[DFT (PBEsol)] Sr3In7Ga4 (P-1): density of states within about 0.4 eV of the Fermi energy = 0.361 states/eV per atom
[DFT (PBEsol)] ScRu2Ge2 (I4/mmm, #139), Ga-for-Ge substitution, dopant: Ga, 25%: density of states within about 0.4 eV of the Fermi energy = 0.657 states/eV per atom